Simulation summary

amorphous SiO2 with a surface OH density of 4.1 nm⁻², band of the rock of CH3 bonded to N (the 3rd highest in wavenumber of 4 such; one mode per cell) at the reacting site before the step O-H* + O-SiMe2(NMe2)* → (O)2SiMe2* + HNMe2 (earlier: SiMe2(NMe2)2 binds at O-H and loses NMe2 as HNMe2), lateral cell size 1.5 nm²; r2SCAN+rVV10 (remark: such values missed their lab check in r2SCAN+rVV10; one small patch, and a learned potential made the glass); vibrational frequency in the harmonic approximation: 1115 1/cm
H/Si(001)-(2×1), band of the twist of BH2 bonded to two Ge (one mode per cell) at the reacting site after the step BH3(g) + H* → BH2* + H2(g) (at a surface Ge atom next to Ge), lateral cell size 2.4 nm²; PBEsol (remark: the product may have lower forms); vibrational frequency in the harmonic approximation: 649 1/cm
HfO2 (Pca21), N on O's site next to interstitial H, charge -2, at a 4-fold site of O, C1 symmetry, local vibrational mode: the highest of 3; r2SCAN; vibrational frequency in the harmonic approximation: 1553 1/cm; ω_harm (defect H → D): 1110 1/cm
β-Si3N4(0001) with 6.0 NH2 and 6.0 NH per nm², band of the scissor of NH2 bonded to Mo (one mode per cell) at the reacting site after the step N-MoCl4* + NH3 → N-MoCl3(NH2)* + HCl (earlier: MoCl5 binds at N-H and loses Cl as HCl; one surface proton had also moved), 1.5 nm² cell; rev-vdW-DF2 (remark: such values missed their lab check in r2SCAN+rVV10; the product may have lower forms); vibrational frequency in the harmonic approximation: 1471 1/cm